When a Fe substitutional on Zn in As2 Sr1 Zn2 (P-3m1) is calculated with r²SCAN with HSE06 band edges, the no. of unpaired e⁻ (charge +1) is 5, the no. of unpaired e⁻ (charge 0) is 4 and the no. of unpaired e⁻ (charge -1) is 3. When a F substitutional on S in Ga2 Mg2 S4 Se1 (P-3m1) (2d site at (1/3, 2/3, 0.81)) is calculated with r²SCAN+rVV10 with HSE06 band edges, the no. of unpaired e⁻ (charge +1) is 0.00, the no. of unpaired e⁻ (charge 0) is 1 and the no. of unpaired e⁻ (charge -1) is 0.00. We ran r²SCAN with HSE06 band edges on Se vacancy in YCuOSe (P4/nmm) and found that its no. of unpaired e⁻ (charge +2) is 0.00, its no. of unpaired e⁻ (charge 0) is 0.00, its no. of unpaired e⁻ (charge -1) is 1 and its no. of unpaired e⁻ (charge -2) is 0.00. When W vacancy in ScWN3 (P21/m) is calculated with r²SCAN with HSE06 band edges (remark: further charges may be stable), the no. of unpaired e⁻ (charge +2) is 0.00, the no. of unpaired e⁻ (charge 0) is 0.00 and the no. of unpaired e⁻ (charge -1) is 1. When a Te-site vacancy in Cd1 Cs1 Ho1 Te3 (Cmcm) (Wyckoff position 8f (0, 0.38, 0.54)) is calculated with r²SCAN+rVV10 with HSE06 band edges (remark: further charges may be stable), the no. of unpaired e⁻ (charge +2) is 0.00, the no. of unpaired e⁻ (charge +1) is 1 and the no. of unpaired e⁻ (charge 0) is 0.00. When a native Te interstitial in rock salt BaTe (Fm-3m) is calculated with r²SCAN+rVV10 with HSE06 band edges, the no. of unpaired e⁻ (charge +2) is 0.00, the no. of unpaired e⁻ (charge +1) is 1 and the no. of unpaired e⁻ (charge 0) is 0.00. When Co on Ti's site in beta-Al2TiO5 (Cmcm) is calculated with r²SCAN with HSE06 band edges, the no. of unpaired e⁻ (charge +2) is 3, the no. of unpaired e⁻ (charge +1) is 2, the no. of unpaired e⁻ (charge 0) is 1, the no. of unpaired e⁻ (charge -1) is 2 and the no. of unpaired e⁻ (charge -2) is 3. We ran r²SCAN with HSE06 band edges on a F substitutional on C in 3C-SiC (F-43m) (remark: further charges may be stable) and found that its no. of unpaired e⁻ (charge +3) is 0.00, its no. of unpaired e⁻ (charge +2) is 1 and its no. of unpaired e⁻ (charge +1) is 0.00. When a F substitutional on Se in Mo2 Ru1 Se4 (P-1) (2i site at (0.28, 0.79, 0.78)) is calculated with r²SCAN with HSE06 band edges, the no. of unpaired e⁻ (charge +1) is 0.00 and the no. of unpaired e⁻ (charge 0) is 1. When a C substitutional on N in Ga3 N3 O1 Zn1 (P1) (Wyckoff position 1a (0.49, 0.5, 0.19)) is calculated with r²SCAN with HSE06 band edges, the no. of unpaired e⁻ (charge 0) is 1 and the no. of unpaired e⁻ (charge -1) is 0.00. When a native As interstitial in As2 Ge1 O4 (P2_1/c) is calculated with r²SCAN with HSE06 band edges (remark: further charges may be stable), the no. of unpaired e⁻ (charge +3) is 0.00, the no. of unpaired e⁻ (charge +2) is 1, the no. of unpaired e⁻ (charge +1) is 0.00, the no. of unpaired e⁻ (charge 0) is 1, the no. of unpaired e⁻ (charge -1) is 0.00 and the no. of unpaired e⁻ (charge -3) is 0.00. When Cl on O's site in scheelite-type KTcO4 (I41/a) is calculated with r²SCAN with HSE06 band edges, the no. of unpaired e⁻ (charge +1) is 0.00, the no. of unpaired e⁻ (charge 0) is 1 and the no. of unpaired e⁻ (charge -1) is 0.00.